formula  space group  system  functional  γ_surf [J/m^2]
BaPb2MgCd4O8  I4/mmm  (001) surface  r²SCAN  0.27